Computed values

Formula  Case  Functional  Remark  Result
the gas-phase abstraction Ru(CH3)Cp(CO)2 + H → Ru(CH2)Cp(CO)2 + H2  -  transition-state theory with Eckart tunneling on r²SCAN-D4//ωB97X-D3(BJ)  not checked against measurements  log₁₀[k_∞(100 °C)/(cm³ molec⁻¹ s⁻¹)] -10.8; log₁₀[k_∞(200 °C)/(cm³ molec⁻¹ s⁻¹)] -10.7; log₁₀[k_∞(300 °C)/(cm³ molec⁻¹ s⁻¹)] -10.7; log₁₀[k_∞(400 °C)/(cm³ molec⁻¹ s⁻¹)] -10.6
the gas-phase abstraction Ir(EtCp)(chd) + H → Ir(cyclo[C(CHCH3)CHCHCHCH])(chd) + H2  chd: 1,3-cyclohexadiene  transition-state theory with Eckart tunneling on r²SCAN-D4//ωB97X-D3(BJ)  not checked against measurements  log₁₀[k_∞(100 °C)/(cm³ molec⁻¹ s⁻¹)] -9.9; log₁₀[k_∞(200 °C)/(cm³ molec⁻¹ s⁻¹)] -10.1; log₁₀[k_∞(300 °C)/(cm³ molec⁻¹ s⁻¹)] -10.1; log₁₀[k_∞(400 °C)/(cm³ molec⁻¹ s⁻¹)] -10.2
the gas-phase ligand exchange MoCl4 + SiH2I2 → MoCl3I + SiH2ClI  -  transition-state theory with Eckart tunneling on r²SCAN-D4//ωB97X-D3(BJ)  not checked against measurements  log₁₀[k_∞(100 °C)/(cm³ molec⁻¹ s⁻¹)] -23.8; log₁₀[k_∞(200 °C)/(cm³ molec⁻¹ s⁻¹)] -21.9; log₁₀[k_∞(300 °C)/(cm³ molec⁻¹ s⁻¹)] -20.7; log₁₀[k_∞(400 °C)/(cm³ molec⁻¹ s⁻¹)] -19.8
gas-phase reaction MoOF4 + Si(OH)2(OSiH3)2 → Mo(OSi(OH)(OSiH3)2)(OH)F4  second reactant: a molecular model of a geminal silanol; surface modeled: silica  transition-state theory with Eckart tunneling on r²SCAN-D4//ωB97X-D3(BJ)  not checked against measurements  log₁₀[k_∞(100 °C)/(cm³ molec⁻¹ s⁻¹)] -24.1; log₁₀[k_∞(200 °C)/(cm³ molec⁻¹ s⁻¹)] -22.6; log₁₀[k_∞(300 °C)/(cm³ molec⁻¹ s⁻¹)] -21.5; log₁₀[k_∞(400 °C)/(cm³ molec⁻¹ s⁻¹)] -20.7
gas-phase ligand exchange Ir(EtCp)(cod) + Al(CH3)3 → Ir(CH3)(cod) + Al(EtCp)(CH3)2  cod: 1,5-cyclooctadiene  transition-state theory with Eckart tunneling on PW6B95-D3(BJ)//ωB97X-D3(BJ)  not checked against measurements  log₁₀[k_∞(100 °C)/(cm³ molec⁻¹ s⁻¹)] -31.9; log₁₀[k_∞(200 °C)/(cm³ molec⁻¹ s⁻¹)] -27.1; log₁₀[k_∞(300 °C)/(cm³ molec⁻¹ s⁻¹)] -24.9; log₁₀[k_∞(400 °C)/(cm³ molec⁻¹ s⁻¹)] -23.4
the gas-phase ligand exchange Cu(Me-amd) + BH3 → CuH + BH2N(C(CH3)(NCH3))(CH3)  Me-amd: N,N'-dimethylacetamidinate  transition-state theory with Eckart tunneling on PW6B95-D3(BJ)//ωB97X-D3(BJ)  not checked against measurements; in ωB97M-V at 300 °C it's limited by collisions, so only an upper bound; overstated, as the saddle lies below the reactants; the pair may be trapped as a complex  log₁₀[k_∞(100 °C)/(cm³ molec⁻¹ s⁻¹)] -9.2; log₁₀[k_∞(200 °C)/(cm³ molec⁻¹ s⁻¹)] -9.2; log₁₀[k_∞(300 °C)/(cm³ molec⁻¹ s⁻¹)] -9.1; log₁₀[k_∞(400 °C)/(cm³ molec⁻¹ s⁻¹)] -9.1
gas-phase abstraction Cu(acac)2 + OH → Cu(CH3C(O)CHC(CH2)O)(acac) + H2O  acac: acetylacetonate  transition-state theory with Eckart tunneling on PW6B95-D3(BJ)//ωB97X-D3(BJ)  not checked against measurements  log₁₀[k_∞(100 °C)/(cm³ molec⁻¹ s⁻¹)] -11.2; log₁₀[k_∞(200 °C)/(cm³ molec⁻¹ s⁻¹)] -11.5; log₁₀[k_∞(300 °C)/(cm³ molec⁻¹ s⁻¹)] -11.7; log₁₀[k_∞(400 °C)/(cm³ molec⁻¹ s⁻¹)] -11.8
the gas-phase ligand exchange SiHCl3 + BH3 → SiH2Cl2 + BH2Cl  -  transition-state theory with Eckart tunneling on ωB97M-V//ωB97X-D3(BJ)  not checked against measurements  log₁₀[k_∞(100 °C)/(cm³ molec⁻¹ s⁻¹)] -21.0; log₁₀[k_∞(200 °C)/(cm³ molec⁻¹ s⁻¹)] -19.3; log₁₀[k_∞(300 °C)/(cm³ molec⁻¹ s⁻¹)] -18.2; log₁₀[k_∞(400 °C)/(cm³ molec⁻¹ s⁻¹)] -17.4
the gas-phase addition WO2Cl2 + H2 → W(OH)2Cl2  -  transition-state theory with Eckart tunneling on PBE0-D3(BJ)//ωB97X-D3(BJ)  not checked against measurements; needs a change of spin, so may be far slower; may be far slower at low pressure; a path in another spin may be far faster; strong spin-orbit coupling is left out  base-10 logarithm of the bimolecular rate constant in cm³ molecule⁻¹ s⁻¹ for the singlet path at 100 °C in the high-pressure limit -42.5; base-10 logarithm of the bimolecular rate constant in cm³ molecule⁻¹ s⁻¹ for the singlet path at 200 °C in the high-pressure limit -37.0; base-10 logarithm of the bimolecular rate constant in cm³ molecule⁻¹ s⁻¹ for the singlet path at 300 °C in the high-pressure limit -33.0; base-10 logarithm of the bimolecular rate constant in cm³ molecule⁻¹ s⁻¹ for the singlet path at 400 °C in the high-pressure limit -30.0
Co(CH2CHCH2)(CO)2 + H2 → CoH2(CH2CHCH2)(CO)2 (gas phase, oxidative addition)  -  transition-state theory with Eckart tunneling on CCSD(T)//ωB97X-D3(BJ)  the same calculation in ωB97M-V missed its lab check on rates; a large T1 diagnostic; may be far slower at low pressure; its basis overbinds saddles with such heavy atoms, so the barrier is probably too low  log₁₀[k_∞(100 °C)/(cm³ molec⁻¹ s⁻¹)] -14.9; log₁₀[k_∞(200 °C)/(cm³ molec⁻¹ s⁻¹)] -14.3; log₁₀[k_∞(300 °C)/(cm³ molec⁻¹ s⁻¹)] -13.9; log₁₀[k_∞(400 °C)/(cm³ molec⁻¹ s⁻¹)] -13.6
gas-phase ligand exchange MoO2(acac)2 + Si2H6 → MoH(O)2(acac) + CH3C(O)CHC(CH3)OSiH2SiH3  acac: acetylacetonate  transition-state theory with Eckart tunneling on PW6B95-D3(BJ)//ωB97X-D3(BJ)  not checked against measurements; part of the path wasn't followed, so the barrier may be higher  log₁₀[k_∞(100 °C)/(cm³ molec⁻¹ s⁻¹)] -32.5; log₁₀[k_∞(200 °C)/(cm³ molec⁻¹ s⁻¹)] -28.8; log₁₀[k_∞(300 °C)/(cm³ molec⁻¹ s⁻¹)] -26.4; log₁₀[k_∞(400 °C)/(cm³ molec⁻¹ s⁻¹)] -24.7
gas-phase reaction Si(OCH3)3(CH2CH2CH3) + cyclo[OSiH2OSiH2OSiH2OSiH2] → Si(OCH3)2(CH2CH2CH3)(OSiH2OSiH2OSiH2OSiH2OCH3)  second reactant: a molecular model of a siloxane ring of four Si; surface modeled: silica  transition-state theory with Eckart tunneling on PW6B95-D3(BJ)//ωB97X-D3(BJ)  not checked against measurements  log₁₀[k_∞(100 °C)/(cm³ molec⁻¹ s⁻¹)] -28.3; log₁₀[k_∞(200 °C)/(cm³ molec⁻¹ s⁻¹)] -26.1; log₁₀[k_∞(300 °C)/(cm³ molec⁻¹ s⁻¹)] -24.5; log₁₀[k_∞(400 °C)/(cm³ molec⁻¹ s⁻¹)] -23.4